Formula  System  Theory  Remark  Result
gaseous AuMe(C2H4)⁻  doublet, anion of: (ethylene)(methyl)gold  ωB97X-D3(BJ)  -  energy of zero-point vibrations 2.307 eV
gaseous CH2FO⁺  singlet, rearranged, cation of: fluoromethoxy radical  ωB97X-D3(BJ)  -  energy of zero-point vibrations 0.927 eV; lowest harmonic frequency 625 cm⁻¹; highest vibrational frequency in the harmonic approximation 3593 cm⁻¹
gaseous AlH2(tBu)  name: (tert-butyl)dihydridoaluminium  ωB97X-D3(BJ)  -  energy of zero-point vibrations 3.650 eV
gaseous HfPhCl3⁺  doublet, cation of: trichloro(phenyl)hafnium  ωB97X-D3(BJ)  -  energy of zero-point vibrations 2.532 eV
gaseous MoCl(NMe2)  name: chloro(dimethylamido)molybdenum  ωB97X-D3(BJ)  -  energy of zero-point vibrations 2.262 eV
gaseous Zr(tBu)Cl3  name: (tert-butyl)trichlorozirconium  ωB97X-D3(BJ)  -  energy of zero-point vibrations 3.372 eV
gaseous WEtCl5⁺  doublet, rearranged, cation of: pentachloro(ethyl)tungsten  ωB97X-D3(BJ)  -  energy of zero-point vibrations 2.016 eV
gaseous CuFCl⁺  triplet, cation of: chlorofluorocopper  ωB97X-D3(BJ)  a ground state's spin is unsure  energy of zero-point vibrations 0.076 eV
gaseous MoCp2Me⁺  triplet, cation of: bis(cyclopentadienyl)(methyl)molybdenum  ωB97X-D3(BJ)  a ground state's spin is unsure  energy of zero-point vibrations 5.692 eV
gaseous RuH(CO)⁺  triplet, cation of: carbonylhydridoruthenium  ωB97X-D3(BJ)  -  energy of zero-point vibrations 0.394 eV
gaseous Ir(NH3)⁻  triplet, in loosely held pieces, anion of: ammineiridium  ωB97X-D3(BJ)  -  energy of zero-point vibrations 0.956 eV; lowest harmonic frequency 66 cm⁻¹; highest vibrational frequency in the harmonic approximation 3587 cm⁻¹
gaseous OsI3  name: osmium triiodide  ωB97X-D3(BJ)  -  energy of zero-point vibrations 0.051 eV
gaseous AlFCl⁻  singlet, anion of: chlorofluoroaluminium  ωB97X-D3(BJ)  -  energy of zero-point vibrations 0.074 eV
gaseous TaF5(PMe3)  name: pentafluoro(trimethylphosphine)tantalum  ωB97X-D3(BJ)  -  energy of zero-point vibrations 3.447 eV
gaseous TiCl3(NEtMe)  name: trichloro(ethylmethylamido)titanium  ωB97X-D3(BJ)  -  energy of zero-point vibrations 3.153 eV
gaseous MoO2(NMe2)  name: (dimethylamido)dioxomolybdenum  ωB97X-D3(BJ)  -  energy of zero-point vibrations 2.421 eV